According to r2SCAN on HSE06 geometries, Sb on Al's site in alpha-Al2O3 in R-3c (charge +1, spin 1/2, about C3 symmetry, nucleus: O with 3 Al at 1.89 to 2.03 Å and 1 Sb at 2.11 Å, 2.11 Å from the atom with the most spin, mean of 3 alike) (remark: this charge is never the stable one) has an oxygen-17 quadrupole coupling constant (QCC) of 2.62 MHz and a spin-up minus spin-down electron count in the atom's Voronoi cell of 0.044 electrons.
According to LC-ωPBE-D3(BJ)/SMD//B3LYP-D4, Ge-Si bond breaking by HF$_2$⁻(aq) in SiGe modeled as a Ge(SiH$_3$)(OH)$_2$-SiH$_3$ cluster (extra explicit H2O: 4, etchant: 1 mol/L, pathway: direct, no adduct) (remark: this method missed its lab check) has a G(reactant complex) − G(separated reactants) at 25 °C of 17.6 kJ mol⁻¹, a G(TS1) − G(separated reactants) for Ge-F formation and Ge-Si cleavage at 25 °C of 148.5 kJ mol⁻¹, a relative Gibbs energy ΔG of the intermediate (bond cleaved, incoming group bound to the central atom, 25 °C, separated reactants as zero) of 136.0 kJ mol⁻¹, a free energy of the second transition state (2 hydrogen transfers) with respect to the isolated reactants at 25 °C of 144.6 kJ mol⁻¹ and a product-complex free energy at 25 °C, referenced to the free reactants of -13.7 kJ mol⁻¹.
At the scalar-relativistic r2SCAN level, the scandium–mercury neutral-atom pair in isolation (lowest electronic state obtained, classical binary collision, repulsive part of the potential only, mercury on scandium at rest, incident energy in the lab frame) (remark: not checked against measurements) shows a nuclear stopping cross section at 546 eV of 756 eV Å², a nuclear stopping cross section at 1639 eV of 1400 eV Å², a nuclear stopping cross section at 5462 eV of 2580 eV Å² and a nuclear stopping cross section at 16386 eV of 4110 eV Å².
According to vdW-DF2, PH3 adsorbed on bare Ru(0001) (coverage 0.99 per nm², reacted: split into P (on Ru) and 3 × H (on Ru), 3 P-H bonds opened) (remark: the same calculation in r2SCAN+rVV10 missed its lab check; other products may be lower) has an energy of reactive adsorption from the gas phase, negative for exothermic adsorption of -2.56 eV.
According to DD-RSH-CAM, Rh on Si's site in diamond cubic Si in Fd-3m has a most positive stable charge of 1 e and a lowest stable charge state q of -1 e.
According to HSE06 (relaxed in HSE06), V_O in a-In-Ga-Zn-O (In:Ga:Zn = 3:1:1) (model 2 (168 atoms/cell)) (remark: a learned potential made the glass; not checked against measurements; the RPA puts such levels lower in energy) has an energy separation E$_C$ − E$_T$ for the +2/0 transition between the lowest-energy sites of the two charge states of -0.80 eV.
At the transition-state theory on r2SCAN+rVV10 with PBEsol's prefactor level, the Cu monomer on Mo(110) with a quarter of the first-layer atoms replaced by Mn (remark: not checked against measurements; the added element's arrangement is assumed) shows a hopping rate per path in the easiest direction at 25 °C of 1.2e+06 s⁻¹, a hopping rate per path in the easiest direction at 100 °C of 2.1e+07 s⁻¹, a hopping rate per path in the easiest direction at 250 °C of 5.7e+08 s⁻¹ and a hopping rate per path in the easiest direction at 400 °C of 3.5e+09 s⁻¹.
According to ωB97M-V//r2SCAN+rVV10, the reaction [C5H7O2]* + HfCp(NMe2)3 → NMe2* + [C5H7O2]Hf(C5H5)(NMe2)2* (HfCp(NMe2)3 = (cyclopentadienyl)tris(dimethylamido)hafnium) at a full inhibitor layer of acetylacetone (enol) (bound by Hacac + OH* → C5H7O2* + H2O; 3.3 per nm²) on amorphous HfO$_2$ surface bearing 6.7 OH groups per nm² (lateral cell area: 1.19 nm²) (remark: not checked against measurements; one patch of a glass that a learned potential made) has a ΔE$_r$ for forming the adsorbed products from the non-interacting reactants of 0.25 eV.
At the B2GP-PLYP-D3(BJ)//ωB97X-D3(BJ) level, the gas-phase dissociative ionization e⁻ + ZnEt(OtBu) → ZnEt⁺ + OtBu + 2 e⁻ (remark: not checked against measurements) shows a thermochemical onset at 0 K of 10.78 eV.
According to ωB97M-V//ωB97X-D3(BJ), the gas-phase ion-pair formation e⁻ + Hacac → CH3C(O)CHC(CH2)OH⁺ (rearranged) + H⁻ + e⁻ (parent molecule: acetylacetone (enol)) (remark: not checked against measurements) has a thermochemical onset at 0 K of 11.51 eV.
According to r2SCAN, a vacant Ga site in beta-gallium oxide (Ga site, CN = 4 (O), d$_{avg}$ = 1.84 Å, M = 2 μB (q = +1), 1 μB (q = 0)) (remark: the same atoms are lower as another defect; one charge is never the lowest (negative U); the spin is unsure; from an extrapolated curve; such barriers missed their lab check, and real ones can be far lower) has a classical barrier for electron capture at charge state +1 (configuration-coordinate diagram) of 0.70 eV and a ΔE$_b$ for e⁻ capture (Marcus), initial charge state +1 of 0.35 eV.
According to LAK on r2SCAN geometries, a Ga atom (bonded to 4 O at 1.76 to 1.88 Å) in amorphous oxide with a metal composition of In:Ga:Zn = 2:1:1 (quenched sample no. 7, free of defects) (remark: such values missed their lab check; a learned potential made the glass) has a ⁷¹Ga NMR quadrupolar coupling parameter C_Q of -22.8 MHz.
According to DD-r2SCAN, Pt in an interstitial position in quartz (silica) in #154 (N↑ − N↓ equivalent to 0 μB at q = +2 and 1 μB at q = +1) (remark: a lower electronic state was found; such barriers missed their lab check, and real ones can be far lower) has a classical h⁺ capture barrier (CCD curve crossing, q$_{initial}$ = +1) of 0.95 eV and a hole capture barrier from Marcus theory (initial charge state +1) of 0.37 eV.
According to transition-state theory on r2SCAN+rVV10, tetrakis(dimethylamido)zirconium adsorbed on a full inhibitor layer of acetylacetone (enol) (bound by Hacac → C5H7O2* + ½ H2; 3.4 per nm²) on bare (100) face of TiN (lateral cell area: 1.78 nm²) (remark: not checked against measurements; its electronic state is in doubt; with estimated vibrations) has a log10[k$_{des}$,mol (s⁻¹)] at 150 °C of 11.9.
At the r2SCAN level, Al at the Σ7 (321)[-111] symmetric tilt grain boundary in fcc Cu (substituting on the most open Cu site, one solute atom per 0.96 nm²) (remark: this method missed its lab check) shows a dopant or impurity segregation energy, bulk Cu substitutional site as zero (negative if trapped) of -0.13 eV.
According to RPBE on rescaled PBEsol geometries, the (2 1 -1) face of tungsten disilicide (C11b structure, unreconstructed, vicinal to (110), second lowest-energy edge termination in PBEsol at midway chemical potentials, whose least coordinated atom is Si with 5 neighbours, with 1 more Si atom per period than the crystal and its terraces would have) (remark: not checked against measurements) has an E$_{surf}$ (chemical potentials midway between the pure elements' limits) of 2.23 J m⁻².